Computed values

crystal & symmetry & case & theory & remark & result \\
\hline
Pbcn GeO$_2$ (110) slab model (α-PbO$_2$ prototype, 4 cation layers, no substrate) & - & indexing cell 4.3 Å × 5.3 Å × 4.8 Å, H$_2$O uptake of 3 per 33 Å² per side & r2SCAN on r2SCAN+rVV10 geometries & the same calculation in r2SCAN+rVV10 missed its lab check & surface energy (mean of both faces, relative to the crystal and free H2O at 0 K) -0.67 J/m²; energy change from the bare film (per H2O taken up, negative if favorable) -1.432 eV \\
4H-SiC(0001) with 1 ML of OH atop the surface Si atoms & - & band of the Si-O stretch of OH bonded to Si (the lower in wavenumber of 2 such; 8 modes per cell) at the reacting site before the step O-H* + MoO2Cl2 → O-MoO2Cl* + HCl, A$_{cell}$ = 1.0 nm² & r2SCAN+rVV10 & not checked against measurements; an idealized termination & infrared intensity (per cell, field normal to the surface) 1.1 km/mol \\
a-InGaZnO (In:Ga:Zn = 1:3:2) & - & Ga atom (bonded to 5 O; 3.28 Å from the defect) at an O vacancy with one H 2.6 Å away (charge -1; as H on metal; the missing O was bonded to 1 Ga and 3 Zn; the metals nearest to the vacant site are Ga at 1.5 Å, Zn at 1.7 Å, Zn at 1.8 Å, Zn at 3.0 Å and Ga at 3.3 Å) & r2SCAN & such values missed their lab check; a learned potential made the glass; metals trap two of the electrons, and in HSE06 such forms are almost never as stable as charge +1 & quadrupole coupling C_Q of ⁷¹Ga -10.6 MHz; field-gradient asymmetry η 0.79 \\
OsAl & Pm$\bar{3}$m, No. 221 & vacancy-mediated migration of Co, occupying the Al lattice site, associated with a missing Al atom & RPBE on r2SCAN geometries & not checked against measurements; in the lowest pair an atom of Os has filled the Al vacancy and left its own site empty & solute-vacancy binding energy (positive if they attract) 0.31 eV \\
chlorine-doped anatase TiO$_2$ (I41/amd), 1.56% O-site substitution, 9.1×10²⁰ cm⁻³ & - & periodic array of neutral dopants, at the undoped r2SCAN lattice, site symmetry m & r2SCAN & not checked against measurements; another form is close in energy, and other methods may prefer it & change from spin-orbit coupling in the Fermi level's depth in the band (undoped host with as many electrons in rigid bands) 0.000 eV \\
gaseous Cr(CO)2 & - & name: dicarbonylchromium & PBE0-D3(BJ)//ωB97X-D3(BJ) & a ground state's spin is unsure & adiabatic electron affinity 0.77 eV \\
YF$_3$(010) & - & reaction YI2* + F* + SiI4(g) → YI3* + SiFI3(g) at a top Y atom (originally bonded to 8 F), A = 1.66 nm² per surface cell & RPBE//r2SCAN+rVV10 & not checked against measurements & reaction energy of the ligand's uptake 0.15 eV \\
hydroxylated α-Al$_2$O$_3$(0001), with 15.3 bridging OH per nm² & - & reaction O-H* + Al(iBu)3 → O-Al(iBu)2* + isobutane (first ligand exchange), lateral cell size 1.37 nm² & r2SCAN+rVV10 & this method missed its lab check on barriers & activation barrier (from the adsorbed state) 0.81 eV; transition-state energy (relative to the separated reactants) -1.03 eV; reverse barrier (from the adsorbed products) 2.31 eV; overall barrier (largest rise from any state to a later one, desorption included) 0.81 eV \\